Q: What does r2SCAN meta-GGA give for a neutral hafnium vacancy (site 1 of 4) in CHf₃N₂ in P1̄ (24-atom cell)?
A: The average outward displacement of the defect's nearest neighbors is 0.103 Å and the largest host-atom relaxation distance is 0.127 Å.

Task: estimate the r2SCAN meta-GGA result for a neutral tellurium vacancy in N₂Rb₂Te in C2/c (30-atom cell).
Answer: average outward displacement of the defect's nearest neighbors -0.280 Å and largest host-atom relaxation distance 1.232 Å

Task: estimate the r2SCAN meta-GGA result for a neutral In vacancy in La3RhPt2In3 in P31m (27-atom cell).
Answer: average outward displacement of the defect's nearest neighbors 0.024 Å and largest host-atom relaxation distance 0.207 Å

Q: What does r2SCAN meta-GGA give for a neutral indium vacancy (site 7 of 7) in As₅GaIn₇Sb₃ in Pm (32-atom cell)?
A: The average outward displacement of the defect's nearest neighbors is -0.632 Å and the largest host-atom relaxation distance is 2.491 Å.

Task: estimate the r2SCAN meta-GGA result for a neutral germanium vacancy (site 1 of 4) in ordered Sn₀.₁₂₅Ge₀.₇₅Si₀.₁₂₅ in Amm2 (32-atom cell).
Answer: average outward displacement of the defect's nearest neighbors -0.333 Å and largest host-atom relaxation distance 0.856 Å

Q: What does DFT (PBEsol) give for a neutral Al vacancy in MoPd6Al in P4/mmm (32-atom cell)?
A: The average outward displacement of the defect's nearest neighbors is 0.010 Å and the largest host-atom relaxation distance is 0.056 Å.

Q: What does r2SCAN meta-GGA give for a neutral rubidium vacancy in CsNa₂RbSe₂ in P4mm (24-atom cell)?
A: The average outward displacement of the defect's nearest neighbors is 0.000 Å and the largest host-atom relaxation distance is 0.187 Å.

Q: What does r2SCAN+D3(BJ) give for a neutral Hf vacancy in HfZrSe3Te in P-3m1 (36-atom cell)?
A: The average outward displacement of the defect's nearest neighbors is -0.070 Å and the largest host-atom relaxation distance is 0.215 Å.

Task: estimate the r2SCAN meta-GGA result for neutral cadmium on the tin site in Ag₂CdSe₄Sn in Pm (32-atom cell).
Answer: average outward displacement of the defect's nearest neighbors 0.096 Å and largest host-atom relaxation distance 0.157 Å

Q: What does r2SCAN meta-GGA give for a neutral oxygen vacancy (next to 1 Rh and 2 Ta) in O₄RhTa in P2/c (48-atom cell)?
A: The average outward displacement of the defect's nearest neighbors is 0.007 Å and the largest host-atom relaxation distance is 0.230 Å.

Q: What does DFT (PBEsol) give for a neutral iron vacancy (site 1 of 2) in Fe₆Ga₆Y in Immm (26-atom cell)?
A: The average outward displacement of the defect's nearest neighbors is -0.009 Å and the largest host-atom relaxation distance is 0.052 Å.

Q: What does r2SCAN meta-GGA give for neutral barium on the calcium site in Ba₂CaIn₂Sb₄ in C2/m (36-atom cell)?
A: The average outward displacement of the defect's nearest neighbors is 0.128 Å and the largest host-atom relaxation distance is 0.373 Å.

Q: What does r2SCAN meta-GGA give for a neutral magnesium vacancy (next to 6 Ga, 2 In and 4 Mg) in Ga₅InMg₆ in C2/m (24-atom cell)?
A: The average outward displacement of the defect's nearest neighbors is -0.087 Å and the largest host-atom relaxation distance is 0.248 Å.

Q: What does r2SCAN meta-GGA give for a neutral Al vacancy in InGa2AlAs4 in I-42m (32-atom cell)?
A: The average outward displacement of the defect's nearest neighbors is -0.206 Å and the largest host-atom relaxation distance is 0.208 Å.

Q: What does r2SCAN meta-GGA give for a neutral indium vacancy (next to 10 In and 2 Y) in In₇Y in Fm3̄m (32-atom cell)?
A: The average outward displacement of the defect's nearest neighbors is -0.086 Å and the largest host-atom relaxation distance is 0.542 Å.

Q: What does r2SCAN meta-GGA give for a neutral scandium vacancy in CuIrSc₂ in Fm3̄m (32-atom cell)?
A: The average outward displacement of the defect's nearest neighbors is 0.073 Å and the largest host-atom relaxation distance is 0.115 Å.